First-principles data

crystal  symmetry  system  functional  remark  result
magnesium sulfate  I-4, no. 82  Te_{S} defect, 1 in 4  DFT-LDA  -  computed widest gap near the Fermi level 3.485 eV; computed gap between filled and empty levels 3.485 eV
VMg₂I₆  P-31m, no. 162  I_{Mg}⁰ defect, 27-atom cell  HSE06+D3(BJ)  doubtful: the moment doesn't fit the electron count, so bands are partly filled on this k-mesh  computed widest gap near the Fermi level 2.303 eV; computed gap between filled and empty levels 0.000 eV; net spin moment of the cell 9 μB; largest spin moment on one atom 2.795 μB